Computed values

Crystal & Space group & Theory & Result \\
\hline
KCuThS$_{3}$ & Cmcm, No. 63 & r2SCAN & quadrupole coupling size (Cu) 5.30 MHz; highest NQR line (Cu) 2.68 MHz; field gradient Vzz (Th) 15.2 ×10²¹ V/m²; field gradient's asymmetry (Th) 0.85; quadrupole coupling size (Th) 1142 MHz; highest NQR line (Th) 309 MHz \\
FeRhSbO$_{6}$ & P$\bar{3}$1c, No. 163 & r²SCAN+U & bulk modulus 190 GPa \\
MgMn$_{4}$O$_{8}$ & Pc, No. 7 & HSE06 & calculated least direct gap 2.28 eV \\
FePt$_{6}$Zn$_{5}$ & Immm, No. 71 & r2SCAN & nearest neighbours (Pt–Zn) 2.64 Å; nearest neighbours (Fe–Pt) 2.65 Å \\
BaHgMnBr$_{4}$ & P2$_{1}$/m, No. 11 & r²SCAN+U+rVV10 shifted to the HSE06 gap & refractive index at long wavelengths 1.96; electronic permittivity 3.83; refractive index at 589 nm 2.03; birefringence at long wavelengths 0.106; birefringence at 589 nm 0.140; Abbe number 18 \\
AgTeO$_{3}$ & P2$_{1}$/c, No. 14 & r2SCAN & formation energy -0.8 eV per atom \\
HfRhSi & Pnma, No. 62 & r2SCAN & bulk modulus 203 GPa \\
LaTeCl & Pnma, No. 62 & r²SCAN+rVV10 & hole mass (along c) 0.50 m_e; hole mass (along b) 1.1 m_e; hole mass (along a) 3.0 m_e \\
Na$_{2}$MnGe$_{2}$S$_{6}$ & Cc, No. 9 & r2SCAN & calculated band gap 2.2 eV \\
Y$_{3}$PtGa$_{3}$Sn$_{2}$ & P$\bar{6}$2m, No. 189 & r2SCAN & mean Bader charge (Y) 1.60 e; mean Bader charge (Pt) -1.65 e; mean Bader charge (Ga) -0.10 e; mean Bader charge (Sn) -1.43 e \\
Y5Cu2Au & I4/mcm & r2SCAN & resistivity times mean free path along worst axis 40.6 ×10⁻¹⁶ Ω m²; spin polarisation of current 3 % \\
Tl2Rh2USe6 & C2/m, #12 & r²SCAN+rVV10 & volume 25 Å³ per atom \\
Ba$_{2}$MgNbO$_{6}$ & Fm$\bar{3}$m, No. 225 & HSE06 & sizes of the largest moments within atomic spheres (O) 0.18 μB \\
CuSc2Se4 & Fd-3m & r2SCAN & plasma frequency 2.69 eV; rms Fermi velocity 4.07 ×10⁵ m/s; resistivity times mean free path 29.2 ×10⁻¹⁶ Ω m² \\
ordered Cs$_{1.5}$Na$_{0.5}$Te & Ibam, No. 72 & r²SCAN + SOC & valence spin splitting 0.00 meV; valence spin splitting coefficient α 0.00 eV Å; conduction spin splitting 0.00 meV; conduction spin splitting coefficient α 0.00 eV Å \\
RuPt$_{2}$Sn$_{4}$ & R$\bar{3}$m, No. 166 & r2SCAN & electrons per atom (filled shells, Sn 5p) 2.4; band centre from the Fermi level (filled shells, Sn 5p) -3.65 eV \\